Calculated properties

InAl2P2Sb (11-20) (P3m1), t_film = 8.1 Å by DFT (LDA) -> electron affinity 4.32 eV
KLiS (potassium lithium sulfide) (P4/nmm), (100) facet, t_film = 17.1 Å by DFT-HSE06 -> electron affinity 1.30 eV
Lu2S2Te (Immm), (010) surface, 5.2 Å film by DFT-r2SCAN -> electron affinity 3.07 eV
CuC4NH3I (P-1), sheet, 1 layer by rev-vdW-DF2 -> electron affinity 3.84 eV
Cu2HfSe2Te (110) (C2/m), t_film = 7.7 Å by DFT-PBEsol -> electron affinity 4.23 eV
CdCl2-type cadmium bromide (R-3m), 2D sheet, 3-layer by rev-vdW-DF2 -> electron affinity 4.55 eV
yttrium scandate (YScO3) (R-3), (10-11) facet, t_film = 9.1 Å by r2SCAN+D3(BJ)-ATM -> electron affinity 1.16 eV
Li2TlCl3 (lithium thallium chloride) (Immm), (010) facet, t_film = 5.1 Å by mBEEF -> electron affinity 2.46 eV